When Cs$_{3}$Cu$_{6}$O$_{8}$ [P2/m] is calculated with r2SCAN, the largest local moment is 0.58 μB, the saturation magnetic polarisation J$_{s}$ is 0.00 T and the ferromagnetic stabilization energy relative to the lowest competing magnetic order is -3 meV per magnetic atom.
When KLi$_{2}$P [Fm$\bar{3}$m] is calculated with G0W0 with the Wannier-Mott model (from r2SCAN), the lowest direct exciton energy (G0W0+BSE) is 3.51 eV.